Calculated properties

Q: What does HSE06 on r2SCAN geometries give for a Zn atom (bonded to 4 O; 3.49 Å from the defect) at an O vacancy holding one H (charge +1; as H on metal; the missing O was bonded to 3 In; nearest metals In at 2.1 Å, In at 2.3 Å, In at 2.6 Å, In at 2.9 Å and In at 3.3 Å) in non-crystalline In–Ga–Zn oxide with [In]:[Ga]:[Zn] = 5:1:6 (remark: such values missed their lab check; a learned potential made the glass)?
A: The quadrupole coupling C_Q of ⁶⁷Zn is -13.0 MHz.

Q: What does LAK on r2SCAN geometries give for a Zn atom (neighbours O at 1.91, 1.94 and 2.04 Å; H at 1.68 Å; nearest metal Zn at 2.72 Å; 1.68 Å from the defect) at an O vacancy holding one H (charge +1; as H on metal; the missing O was bonded to 1 In, 1 Ga and 2 Zn; nearest metals Zn at 2.0 Å, Zn at 2.0 Å, In at 2.2 Å, Ga at 2.5 Å and Zn at 3.4 Å) in amorphous In-Ga-Zn oxide (In:Ga:Zn = 1:1:2) (remark: such values missed their lab check; a learned potential made the glass)?
A: The quadrupole coupling C_Q of ⁶⁷Zn is 20.2 MHz and the field-gradient asymmetry η is 0.38.

Task: estimate the HSE06 on r2SCAN geometries result for a Zn atom (bonded to 5 O; 2.69 Å from the defect) at an O vacancy (charge 0; the missing O was bonded to 3 In and 1 Zn; nearest metals In at 1.9 Å, In at 2.0 Å, In at 2.4 Å, Zn at 2.7 Å and Ga at 3.6 Å) in non-crystalline In–Ga–Zn oxide with [In]:[Ga]:[Zn] = 4:1:1 (remark: such values missed their lab check; a learned potential made the glass; it may ionize in a larger cell).
Answer: quadrupole coupling C_Q of ⁶⁷Zn -25.3 MHz

Q: What does HSE06 on r2SCAN geometries give for a Zn atom (bonded to 5 O; to 4 O without the defect; 3.64 Å from the defect) at interstitial H (charge -1; as H on metal; nearest metals In at 1.7 Å, In at 2.1 Å, Zn at 2.9 Å, Ga at 3.0 Å and In at 3.1 Å) in non-crystalline In–Ga–Zn oxide with [In]:[Ga]:[Zn] = 4:2:3 (remark: such values missed their lab check; a learned potential made the glass; usually not the lowest form at this charge)?
A: The quadrupole coupling C_Q of ⁶⁷Zn is 20.2 MHz.

Q: What does DFT-r2SCAN give for a Zn atom (bonded to 5 O; to 4 O without the defect; 1.55 Å from the defect) at an O vacancy holding one H (charge +1; as H on metal; the missing O was bonded to 3 In and 1 Zn; nearest metals Zn at 1.6 Å, In at 2.1 Å, In at 2.6 Å, Zn at 3.0 Å and In at 3.0 Å) in non-crystalline In–Ga–Zn oxide with [In]:[Ga]:[Zn] = 5:1:3 (remark: such values missed their lab check; a learned potential made the glass; the sign means little, as η is near 1)?
A: The quadrupole coupling C_Q of ⁶⁷Zn is 6.9 MHz and the field-gradient asymmetry η is 0.98.

Q: What does DFT-r2SCAN give for a Zn atom (neighbours O at 1.90, 1.96 and 2.10 Å; H at 1.72 Å; nearest metal Zn at 2.94 Å; 1.72 Å from the defect) at an O vacancy holding one H (charge -1; as H on metal; the missing O was bonded to 3 In and 1 Zn; nearest metals In at 2.1 Å, Zn at 2.3 Å, In at 2.5 Å, In at 2.8 Å and Ga at 3.0 Å) in non-crystalline InGaZnO₄ (remark: such values missed their lab check; a learned potential made the glass; it may ionize in a larger cell; metals trap two of the electrons, and in HSE06 such forms are almost never as stable as charge +1; includes a lasting rearrangement of the glass)?
A: The quadrupole coupling C_Q of ⁶⁷Zn is 23.7 MHz and the field-gradient asymmetry η is 0.14.

Task: estimate the HSE06 on r2SCAN geometries result for a Zn atom (bonded to 4 O; 2.45 Å from the defect) at interstitial H (charge +1; as a hydroxyl; nearest metals Zn at 2.3 Å, In at 2.3 Å, Zn at 2.4 Å, Ga at 2.7 Å and Zn at 3.0 Å) in non-crystalline In–Ga–Zn oxide with [In]:[Ga]:[Zn] = 2:1:3 (remark: such values missed their lab check; a learned potential made the glass).
Answer: quadrupole coupling C_Q of ⁶⁷Zn 28.4 MHz

Q: What does DFT-r2SCAN give for a Zn atom (bonded to 5 O at 1.94 to 2.18 Å) in non-crystalline In–Ga–Zn oxide with [In]:[Ga]:[Zn] = 2:2:1 (defect-free, quenched sample 2) (remark: such values missed their lab check; a learned potential made the glass)?
A: The quadrupole coupling C_Q of ⁶⁷Zn is 13.0 MHz and the field-gradient asymmetry η is 0.74.

Task: estimate the DFT-r2SCAN result for a Zn atom (bonded to 4 O; 2.45 Å from the defect) at interstitial H (charge +1; as a hydroxyl; nearest metals Zn at 2.4 Å, Zn at 2.6 Å, Zn at 2.6 Å, In at 2.7 Å and Zn at 2.8 Å) in amorphous InZnO_x (In/Zn = 1/2) (remark: such values missed their lab check; a learned potential made the glass; the sign means little, as η is near 1).
Answer: quadrupole coupling C_Q of ⁶⁷Zn -21.3 MHz and field-gradient asymmetry η 0.91

Task: estimate the DFT-r2SCAN result for a Zn atom (bonded to 5 O; 3.96 Å from the defect) at interstitial H (charge -1; as H on metal; nearest metals Zn at 1.7 Å, Zn at 1.7 Å, In at 2.7 Å, In at 3.0 Å and Zn at 3.0 Å) in amorphous InZnO_x (In/Zn = 1/5) (remark: such values missed their lab check; a learned potential made the glass; usually not the lowest form at this charge; the sign means little, as η is near 1).
Answer: quadrupole coupling C_Q of ⁶⁷Zn 20.1 MHz and field-gradient asymmetry η 0.92

Q: What does HSE06 on r2SCAN geometries give for a Zn atom (bonded to 4 O; 2.66 Å from the defect) at an O vacancy (charge +2; the missing O was bonded to 3 In and 1 Zn; nearest metals In at 2.2 Å, In at 2.6 Å, Zn at 2.7 Å, In at 2.7 Å and In at 3.3 Å) in non-crystalline In–Ga–Zn oxide with [In]:[Ga]:[Zn] = 2:1:1 (remark: such values missed their lab check; a learned potential made the glass; includes a lasting rearrangement of the glass)?
A: The quadrupole coupling C_Q of ⁶⁷Zn is -29.6 MHz.

Task: estimate the HSE06 on r2SCAN geometries result for a Zn atom (neighbours O at 1.80, 1.88 and 1.98 Å; nearest metal Zn at 2.71 Å; 2.51 Å from the defect) at an O vacancy (charge +2; the missing O was bonded to 2 Ga and 2 Zn; nearest metals Ga at 1.8 Å, Ga at 2.4 Å, Zn at 2.5 Å, Zn at 2.8 Å and Zn at 2.8 Å) in amorphous GaZnO_x (Ga/Zn = 1/1) (remark: such values missed their lab check; a learned potential made the glass; includes a lasting rearrangement of the glass).
Answer: quadrupole coupling C_Q of ⁶⁷Zn 56.4 MHz and field-gradient asymmetry η 0.53

Q: What does DFT-r2SCAN give for a Zn atom (bonded to 4 O; 3.93 Å from the defect) at an O vacancy holding one H (charge -1; as H on metal; the missing O was bonded to 4 Zn; nearest metals Zn at 1.5 Å, Zn at 1.7 Å, In at 2.1 Å, Zn at 2.7 Å and Zn at 3.3 Å) in amorphous In-Ga-Zn oxide (In:Ga:Zn = 1:1:4) (remark: such values missed their lab check; a learned potential made the glass; it may ionize in a larger cell; metals trap two of the electrons, and in HSE06 such forms are almost never as stable as charge +1)?
A: The quadrupole coupling C_Q of ⁶⁷Zn is 16.7 MHz and the field-gradient asymmetry η is 0.48.

Task: estimate the DFT-r2SCAN result for a Zn atom (bonded to 4 O; to 5 O without the defect; 3.48 Å from the defect) at an O vacancy (charge +2; the missing O was bonded to 1 In and 2 Zn; nearest metals In at 2.1 Å, Zn at 2.3 Å, Zn at 3.0 Å, Ga at 3.3 Å and Zn at 3.4 Å) in non-crystalline In–Ga–Zn oxide with [In]:[Ga]:[Zn] = 1:3:6 (remark: such values missed their lab check; a learned potential made the glass).
Answer: quadrupole coupling C_Q of ⁶⁷Zn 15.8 MHz and field-gradient asymmetry η 0.52

Q: What does HSE06 on r2SCAN geometries give for a Zn atom (bonded to 5 O; 3.44 Å from the defect) at an O vacancy holding one H (charge -1; as H on metal; the missing O was bonded to 3 Ga; nearest metals Ga at 1.6 Å, Ga at 1.8 Å, Ga at 2.1 Å, Ga at 3.4 Å and Ga at 3.6 Å) in non-crystalline In–Ga–Zn oxide with [In]:[Ga]:[Zn] = 1:3:2 (remark: such values missed their lab check; a learned potential made the glass; metals trap two of the electrons, and in HSE06 such forms are almost never as stable as charge +1)?
A: The quadrupole coupling C_Q of ⁶⁷Zn is -19.3 MHz.

Q: What does HSE06 on r2SCAN geometries give for a Zn atom (bonded to 4 O; 3.55 Å from the defect) at interstitial H (charge -1; as H on metal; nearest metals Ga at 1.6 Å, Zn at 2.1 Å, In at 3.1 Å, Zn at 3.2 Å and In at 3.3 Å) in non-crystalline In–Ga–Zn oxide with [In]:[Ga]:[Zn] = 3:1:2 (remark: such values missed their lab check; a learned potential made the glass; usually not the lowest form at this charge; includes a lasting rearrangement of the glass)?
A: The quadrupole coupling C_Q of ⁶⁷Zn is 35.3 MHz.

Task: estimate the LAK on r2SCAN geometries result for a Zn atom (bonded to 4 O; 3.90 Å from the defect) at an O vacancy holding one H (charge +1; as H on metal; the missing O was bonded to 1 In, 2 Ga and 1 Zn; nearest metals Ga at 1.8 Å, Ga at 2.1 Å, In at 2.2 Å, Zn at 2.4 Å and Zn at 3.6 Å) in amorphous In-Ga-Zn oxide (In:Ga:Zn = 1:2:1) (remark: such values missed their lab check; a learned potential made the glass).
Answer: quadrupole coupling C_Q of ⁶⁷Zn -22.5 MHz

Task: estimate the DFT-r2SCAN result for a Zn atom (bonded to 4 O; 3.17 Å from the defect) at interstitial H (charge +1; as a hydroxyl; nearest metals Zn at 2.5 Å, Zn at 2.5 Å, In at 2.8 Å, In at 2.9 Å and In at 3.1 Å) in amorphous InZnO_x (In/Zn = 1/1) (remark: such values missed their lab check; a learned potential made the glass).
Answer: quadrupole coupling C_Q of ⁶⁷Zn 21.4 MHz and field-gradient asymmetry η 0.50

Task: estimate the HSE06 on r2SCAN geometries result for a Zn atom (neighbours O at 1.98, 2.00 and 2.12 Å; H at 1.60 Å; nearest metal Ga at 2.85 Å; 1.6 Å from the defect) at an O vacancy holding one H (charge +1; as H on metal; the missing O was bonded to 2 In, 1 Ga and 1 Zn; nearest metals Zn at 1.9 Å, In at 2.2 Å, Ga at 2.4 Å, In at 2.6 Å and Zn at 3.1 Å) in non-crystalline In–Ga–Zn oxide with [In]:[Ga]:[Zn] = 2:1:2 (remark: such values missed their lab check; a learned potential made the glass).
Answer: quadrupole coupling C_Q of ⁶⁷Zn 28.3 MHz and field-gradient asymmetry η 0.64

Q: What does HSE06 on r2SCAN geometries give for a Zn atom (bonded to 4 O; 3.01 Å from the defect) at interstitial H (charge +1; as a hydroxyl; nearest metals Zn at 2.3 Å, Zn at 2.4 Å, Zn at 2.5 Å, Zn at 2.7 Å and Zn at 3.0 Å) in amorphous GaZnO_x (Ga/Zn = 1/5) (remark: such values missed their lab check; a learned potential made the glass)?
A: The quadrupole coupling C_Q of ⁶⁷Zn is 23.4 MHz.

Q: What does r2SCAN with semicore states give for a Zn atom (bonded to 5 O at 1.94 to 2.15 Å) in amorphous GaZnO_x (Ga/Zn = 1/2) (defect-free, quenched sample 2) (remark: such values missed their lab check; a learned potential made the glass)?
A: The quadrupole coupling C_Q of ⁶⁷Zn is -16.7 MHz.

Q: What does HSE06 on r2SCAN geometries give for a Zn atom (bonded to 4 O; 3.57 Å from the defect) at interstitial H (charge -1; as H on metal; nearest metals Zn at 1.7 Å, Zn at 1.8 Å, In at 2.7 Å, Zn at 2.7 Å and Zn at 2.9 Å) in amorphous InZnO_x (In/Zn = 1/3) (remark: such values missed their lab check; a learned potential made the glass; usually not the lowest form at this charge)?
A: The quadrupole coupling C_Q of ⁶⁷Zn is -26.6 MHz.